First-principles data

With r2SCAN + spin-orbit coupling, we obtain for CdVO3Cl (Pnma) a spin-orbit-induced spin splitting in the valence band of 0.00 meV, a spin-splitting parameter α of the valence band of 0.00 eV Å, a CB spin splitting of 0.00 meV and a conduction-band spin-splitting coefficient α of 0.00 eV Å.